Compound & Space group & Method & Volume [Å³ per atom] \\
\hline
intermetallic YCo & R3̄m & r2SCAN+rVV10 & 22.6 \\